{"formula": "Zr2ScIr6Co3", "sg": "C2/m", "xc": "PET-OMat-S (machine-learned potential)", "elastic Debye temperature [K]": 377.9}
{"formula": "Rb3KZn2Sn2", "sg": "Pm", "xc": "PET-OMat-S (machine-learned potential)", "elastic Debye temperature [K]": 128.2}
{"formula": "BiGaO3", "sg": "R-3", "xc": "GGA-PBEsol", "remark": "doubtful: it relaxed to a cell whose proportions differ from the given one's by over 8%", "elastic Debye temperature [K]": 256.7}
{"formula": "Ti2TaNb3", "sg": "P-1", "xc": "GGA-PBEsol", "elastic Debye temperature [K]": 274.7}
{"formula": "In5N2As2Sb", "sg": "Cm", "xc": "PET-MAD-S 1.6 (machine-learned potential)", "elastic Debye temperature [K]": 255.7}
{"formula": "TaW5", "sg": "C2/m", "xc": "GGA-PBEsol", "elastic Debye temperature [K]": 362.7}
{"formula": "Zr3Ti3CoS2", "sg": "P-62m", "xc": "GGA-PBEsol", "elastic Debye temperature [K]": 482.0}
{"formula": "NbWMo4", "sg": "Cmm2", "xc": "GGA-PBEsol", "elastic Debye temperature [K]": 424.3}
{"formula": "Sc3RhGaAl2Sn2", "sg": "Amm2", "xc": "r²SCAN", "elastic Debye temperature [K]": 395.2}
{"formula": "Cu2ZnCl4", "sg": "I-42m", "xc": "GGA-PBEsol", "elastic Debye temperature [K]": 197.6}
{"formula": "CdIn2SnAsP3", "sg": "Cm", "xc": "PET-OMat-S (machine-learned potential)", "elastic Debye temperature [K]": 273.7}
{"formula": "Ba2Pt3", "sg": "Cmce", "xc": "GGA-PBEsol", "elastic Debye temperature [K]": 174.9}
{"formula": "Pd3Pt3Pb14", "sg": "R3m", "xc": "PET-OMAD-S (machine-learned potential)", "elastic Debye temperature [K]": 112.7}
{"formula": "Sc5AsTe5", "sg": "C2/m", "xc": "GGA-PBEsol", "elastic Debye temperature [K]": 296.8}
{"formula": "Pt8PdCu2", "sg": "C2/m", "xc": "GGA-PBEsol", "elastic Debye temperature [K]": 277.0}
{"formula": "SrBeAsH", "sg": "P3m1", "xc": "GGA-PBEsol", "elastic Debye temperature [K]": 443.7}